Ru in Fm-3m, interstitial B at the intrinsic stacking fault on (111) by r2SCAN (VASP) -> Q_Bader(B), lowest-energy fault site 0.0 e, d_min(B–Ru) at the minimum-energy site in the fault 2.004 Å, boron Bader net charge away from the fault (bulk-like site) 0.0 e, distance from B to its nearest Ru neighbor in the bulk-like region far from the fault 2.050 Å, relaxation volume far from the fault 8.6 Å^3
c-BN, pair made of hydrogen in an interstitial position and hydrogen in an interstitial position, charge state 0 by r2SCAN -> B Bader charge averaged over 3 atoms located 4.0 Å from the center of the defect 2.20 e
alpha-quartz SiO₂, pair made of a boron-on-silicon substitution and a hafnium-on-silicon substitution, charge -1, atom: B with 4 O at 1.46 to 1.49 Å, part of the defect by r2SCAN -> ground-state q_Bader(B) 2.41 e
clean Rh(111) surface, B atom (bonded to 3 H, and to 3 Rh of the surface) of intact adsorbed BH3, 1.01 nm⁻² coverage by r2SCAN on r2SCAN+rVV10 geometries -> Bader atomic charge q(B) in the electronic ground state 1.18 e, Bader charge on B in the core-hole state, including the charge of the hole -0.33 e, increase in the adsorbate's Bader electron population with the core hole (an overestimate of the charge transfer) 1.15
bare, unpassivated (110) NiAl, B atom (bonded to 3 H, and to 2 Ni and Al of the surface) of intact adsorbed BH3, 1.08 nm⁻² coverage by r2SCAN on r2SCAN+rVV10 geometries -> Bader atomic charge q(B) in the electronic ground state 1.00 e, Bader charge on B in the core-hole state, including the charge of the hole -0.58 e, increase in the adsorbate's Bader electron population with the core hole (an overestimate of the charge transfer) 0.89
added B atom in a-Ta₃₆Si₁₄N₅₀, inserted into the largest voids, then relaxed, average over sites by r2SCAN (remark: a learned potential made the glass) -> atoms-in-molecules (AIM) charge on B at the saddle of the easiest diffusion jump 1.13 e, volume of the Bader basin of B at the easiest hop's saddle 5.9 Å^3, B magnetic moment at the saddle point of the easiest hop 0.0 μB, d_NN(B) at the saddle point of the lowest-barrier hop 1.44 Å
RuSi in Pm-3m, no. 221, V_Si–B complex, 4 Ru and 1 Si around the boron atom by r2SCAN -> B Bader charge -0.15 e, volume of the B atom's Bader basin 8.3 Å^3
Mo(110), with half a layer of O in threefold hollows (2×1), B atom (bonded to 4 H and B; 1.9 Å above the adsorbate-free surface's top heavy atom) of intact adsorbed B2H6, coverage 0.89 per nm² by r2SCAN on r2SCAN+rVV10 geometries (remark: at best metastable, as a reacted form is lower) -> Bader atomic charge q(B) in the electronic ground state 1.82 e, Bader charge on B in the core-hole state, including the charge of the hole -0.17 e, increase in the adsorbate's Bader electron population with the core hole (an overestimate of the charge transfer) 0.68
a-InGaZnO₄ (6.9 OH/nm²), B atom (in B2H5; bonded to 3 H and B, and to O of the surface) of reacted B2H6 (split into B2H5 (on O) and H (on Ga)), 0.86 nm⁻² coverage by r2SCAN on r2SCAN+rVV10 geometries (remark: one small patch, and a learned potential made the glass; the surface is metastable, as it has a lower form; other products may be lower) -> Bader atomic charge q(B) in the electronic ground state 2.04 e, Bader charge on B in the core-hole state, including the charge of the hole 0.75 e, increase in the adsorbate's Bader electron population with the core hole (an overestimate of the charge transfer) 0.52
4H-SiC in P63mc, B on C's site next to interstitial F, 4H polytype, charge 0, on the C site with 4 Si at 1.89 Å, atom: B with 1 F at 1.48 Å and 3 Si at 1.90 to 1.92 Å, part of the defect by r2SCAN -> ground-state q_Bader(B) -1.52 e
an extra B atom in amorphous TaN, relaxed from the largest voids, mean over sites by r2SCAN (remark: a learned potential made the glass) -> atoms-in-molecules (AIM) charge on B at the saddle of the easiest diffusion jump 0.52 e, volume of the Bader basin of B at the easiest hop's saddle 7.6 Å^3, B magnetic moment at the saddle point of the easiest hop 0.0 μB, d_NN(B) at the saddle point of the lowest-barrier hop 1.65 Å